Simulation summary

The reaction Si2Cl6 → SiCl3* + SiCl3* at a full inhibitor layer of aniline (bound by aniline → C6H6N* + ½ H2; 4.5 per nm²) on clean (100) surface of TiN (1.78 nm² cell) was studied in r2SCAN+rVV10 (remark: not checked against measurements; a higher saddle may lie on the way; other bonds change too; the inhibitors move aside, over an unknown barrier), where its E$_{TS}$ relative to the separated reactants equals 2.76 eV and its ΔE$_{TS}$ = E$_{TS}$(with inhibitor) − E$_{TS}$(without inhibitor), best site on each surface equals 5.25 eV.
Within transition-state theory on ωB97M-V//r2SCAN+rVV10, the reaction O-[C3H9Si]* + Hf(NMe2)4 → O-Hf(NMe2)3* + [C3H9Si]NMe2 (Hf(NMe2)4 = tetrakis(dimethylamido)hafnium) at a full inhibitor layer of (dimethylamino)trimethylsilane (bound by SiMe3(NMe2) + H* → SiC3H9* + C2H7N; 3.1 per nm²) on OH-terminated monoclinic HfO$_{2}$($\bar{1}$11) (2.3 terminal and 2.3 bridging OH nm⁻²) (1.31 nm² cell, gas at 10 Pa) (remark: not checked against measurements; from a constrained structure, not a true saddle; with estimated vibrations) is found to have an Arrhenius activation energy of the reaction from the adsorbed state at 250 °C of 3.20 eV, a log10 of the rate constant from the adsorbed state in s⁻¹ at 250 °C of -24.4 and a base-10 logarithm of the reactive sticking coefficient, 250 °C of -37.2.
The reaction MoO2Cl2 → MoO2Cl* + Cl* at a full inhibitor layer of aniline (bound by aniline → C6H6N* + ½ H2; 3.3 per nm²), less one molecule per cell, on bare Ru(10-10) (0.92 nm² cell) was studied in r2SCAN+rVV10 (remark: not checked against measurements; from a constrained structure, not a true saddle; r2SCAN+rVV10's magnetism here may be an artefact), where its E$_{TS}$ relative to the separated reactants equals -2.03 eV and its barrier height measured from the adsorbed state equals 0.54 eV.
Tricarbonyl(cycloheptatriene)molybdenum adsorbed on a full inhibitor layer of aniline (bound by aniline → C6H6N* + ½ H2; 2.7 per nm²), less one molecule per cell, on bare W(110) (1.48 nm² cell) was studied in r2SCAN+rVV10, where its d$_{min}$(C_molecule–W_surface) equals 2.23 angstrom, its z(Mo, precursor) − z(top heavy atom, undisturbed layer) equals 2.1 angstrom and its Bader charge of the adsorbate equals -1.11 e.
Trihydrido(trimethylamine)aluminium adsorbed on a full inhibitor layer of butanethiol (bound by BuSH → C4H9S* + ½ H2; 6.1 per nm²) on bare Cu(111) (1.48 nm² cell) was studied in r2SCAN+rVV10, where its shortest H(molecule)–H(inhibitor) distance equals 2.35 angstrom, its z(Al, precursor) − z(top heavy atom, undisturbed layer) equals 3.7 angstrom and its Bader charge of the adsorbate equals 0.01 e.
Within transition-state theory on optB88-vdW//r2SCAN+rVV10, the reaction O-H* + Mn(iPr-amd)2 → O-Mn(iPr-amd)* + HiPr-amd (Mn(iPr-amd)2 = bis(N,N'-diisopropylacetamidinato)manganese) on methylated amorphous SiO2 (a model of SiOCH), with 2.8 Si-CH3 and 1.4 OH per nm² (1.45 nm² cell, gas at 10 Pa) (remark: r2SCAN+rVV10 missed its lab check on sticking probabilities; an upper limit; no saddle was found; one patch of a glass that a learned potential made; the slab may have a lower form) is found to have a base-10 logarithm of the reactive sticking coefficient, 250 °C of 0.0.